DFT results

orthorhombic Pd14AgAl [Amm2, No. 38]; r2SCAN meta-GGA; plasma frequency: 4.16 eV; rms Fermi velocity: 3.03 ×10⁵ m/s; resistivity times mean free path: 10.6 ×10⁻¹⁶ Ω m²; lowest plasma frequency: 3.17 eV; highest plasma frequency: 4.77 eV; resistivity times mean free path along best axis: 8.28 ×10⁻¹⁶ Ω m²